Simulation summary

With r2SCAN+D3(BJ), we obtain for N_O in uranyl fluoride (No. 166) (1 out of 14) a calculated widest band gap in the vicinity of the Fermi level of 1.767 eV and a calculated energy gap between occupied and unoccupied states of 1.767 eV. Calculations on a sheet of NiCl2 (P63mc) (1 layer) with rVV10 yield an E_vac − E_CBM of 5.60 eV. With optB88-vdW, we obtain for Ca_Mg (site 3 of 3) in Mg5In (No. 12) (1 out of 45) (remark: doubtful: it includes the strain energy of another functional's geometry) a substitution energy of -0.38 eV. With GGA-PBEsol, we obtain for an isolated sheet of Ge2Si10H3 (Cl substituted for the outermost H atoms) a mean nearest-neighbor separation of 2.247 Å, a distance between the outermost atomic planes of 14.60 Å and a substituent–host nearest-neighbor distance in the film of 2.056 Å. With SevenNet-l3i5+D3(BJ) (machine-learned potential), we obtain for N substituting for P (site 2 of 2) in GaAl5P3Sb3 (Pmm2) (1 in 6) a substitution energy of -0.13 eV. Calculations on Au_In (q = 0) (site 2 of 2) in Au12AgIn3 (No. 38) (32-atom cell, chemical potentials of the pure elements) with GGA-PBEsol yield a defect formation enthalpy ΔH_f of 0.54 eV. With HSE06 hybrid DFT, we obtain for Ga_Zn in Pd7Au3Zn2 (No. 69) (1 out of 6) a DOS near E_F (about ±0.4 eV) of 0.352 states/eV per atom. With r2SCAN meta-GGA, we obtain for the (11-20) surface of Cd2SnS2Se (P3m1) (4.0 Å film) an E_vac − E_CBM of 3.29 eV. With PET-OMat-S (machine-learned potential), we obtain for Al_P (q = 0) in InAl2PSb2 (No. 156) (54-atom cell, chemical potentials of the pure elements) a defect formation enthalpy ΔH_f of 1.84 eV. Calculations on FrLi2As (No. 59) with GGA-PBEsol yield an incompressibility of 20 GPa. Calculations on SrCa2Ir (No. 63) with r2SCAN+SOC yield a DOS near E_F (about ±0.4 eV) of 0.523 states/eV per atom. With BEEF-vdW, we obtain for ordered Mg0.2Cd0.4Hg0.4S (No. 44) a direction-averaged hole mass m_h (harmonic mean) of 0.325 m_e.